First-principles data

Task: estimate the ωB97M-V//ωB97X-D3(BJ) result for the gas-phase ion-pair formation e⁻ + GeMe2Br2 → GeMe2Br⁺ + Br⁻ + e⁻ (remark: not checked against measurements).
Answer: thermochemical onset at 0 K 7.17 eV